DFT results

the reaction Mo(NH3)Cp2* → MoCp2* + NH3* on Mo/N-terminated β-Mo2N(001) was studied in harmonic transition-state theory on r2SCAN+rVV10//rev-vdW-DF2 (remark: the same calculation in rev-vdW-DF2 missed its lab check on barriers; an adsorbate's ring lies on the surface, and has nearly left its metal; the barrier may be far too high, as the path may not begin at the reactant's lowest pose), where its lg(k_fwd/s⁻¹) at 200 °C equals 5.0, its lg(k_fwd/s⁻¹) at 300 °C equals 6.3 and its lg(k_fwd/s⁻¹) at 400 °C equals 7.3.

Within optB88-vdW on rev-vdW-DF2 geometries, an ordered monolayer of the thiol C6H5F9S (R-SH → RS* + ½ H2, R = 1H,1H,2H,2H-perfluorohexyl) on pristine (110) face of RuAl (3.19 molecules per nm², 2 per cell) (remark: not checked against measurements; r2SCAN+rVV10's magnetism here may be an artefact; noisy by about 0.05 eV) is found to have a work function Φ of the uncoated substrate of 4.92 eV.

A Zn atom (bonded to 4 O; 2.98 Å from the defect) at an O vacancy (charge +2; the missing O was bonded to 1 In, 1 Ga and 2 Zn; nearest metals Zn at 1.9 Å, Ga at 2.2 Å, In at 2.6 Å, Zn at 2.7 Å and Zn at 3.0 Å) in amorphous InGaZnO4 of low density (4.75 g/cm³) was studied in DFT-r2SCAN (remark: such values missed their lab check; a learned potential made the glass; includes a lasting rearrangement of the glass), where its QCC C_Q for Zn-67 equals 33.5 MHz and its EFG asymmetry parameter η equals 0.21.

Within PW6B95-D3(BJ)//ωB97X-D3(BJ), the gas-phase protolysis IrClF5 + HCl → IrCl2F4 + HF (remark: the same calculation in ωB97M-V missed its lab check on activation energies; one step's saddle wasn't found in DFT; strong spin-orbit coupling is left out) is found to have a ΔH≠ at T = 298 K, quartet spin surface, step 2 of 2, relative to separated reactants of 72.9 kJ mol⁻¹.

Within HISS, the oxygen-vacancy–hydrogen complex near the interface of a-SiO2-capped β-Ga2O3(-201) (1.0 Å into the β-Ga2O3 from interface 1) (remark: one site in one model; the passivant doesn't stay bonded at the defect; an unsure charge correction; its depth differs with its charge; not checked against measurements) is found to have a passivation reaction energy (negative if exothermic) exchanging atoms with H2 molecules (Fermi level at mid-gap of β-Ga2O3) of -1.27 eV.

The Al–vacancy complex (Al(Zr)–Vac(O)) in HfO4Zr (#7) (polar orthorhombic phase, Hf and Zr in alternate (001) planes, charge 0, spin 1/2, on the O site with 2 Hf and 2 Zr at a mean 2.19 Å, about C1 symmetry, nucleus: O with 2 Hf at 2.11 to 2.19 Å and 2 Zr at 2.19 to 2.36 Å, 4.11 Å from the atom with the most spin) was studied in DFT-HSE06 (remark: the sign means little, as η is near 1), where its e²qQ/h for ¹⁷O equals 1.27 MHz and its EFG asymmetry parameter η equals 0.98.

AlAs (#216) (under a constant hydrostatic pressure of 8 GPa, in tension along [111], other stresses relaxed, stress and strain counted from the hydrostatic state) was studied in DFT-r2SCAN, where its min. phonon freq. (20% tensile strain, small-supercell q-points, excl. Γ acoustic modes, imaginary if < 0) equals 2.38 THz.

Within DFT-PBEsol, the band of the O-H stretch of weakly hydrogen-bonded OH bonded to Si (the higher in wavenumber of 2 such; 2 modes per cell) at the reacting site before the step O-H* + Ir(EtCp)(cod) → O-Ir(cod)* + EtCpH (cod = 1,5-cyclooctadiene) on low-cristobalite SiO2(101) (single-silanol coverage: 4.9 nm⁻²) (1.6 nm² cell) (remark: not checked against measurements; rough, from few k-points) is found to have an infrared intensity per cell, sum of the two in-plane polarizations of 790 km/mol.